Calculated properties

compound & system & functional & remark & computed band gap E$_{g}$ (counting any defect levels) [eV] \\
\hline
In-doped orthorhombic Pbcn HfO$_{2}$ with 18.8% of cation sites doped and charge-compensating O vacancies on 4.69% of O sites & fully relaxed, single Hf$_{26}$In$_{6}$O$_{61}$ SQS & HSE06 on r²SCAN+rVV10 geometries & not checked against measurements & 4.46 \\